| formula | space group | system | method | remark | r_min(Si–P), charge state q = +4 [Å] |
|---|---|---|---|---|---|
| ordered InAs₀.₂₅P₀.₇₅ | P4̄3m | Si interstitial (Siᵢ), an ordered alloy | DD-RSH-CAM | the guest may have taken a host atom's site; this charge state isn't settled | 2.27 |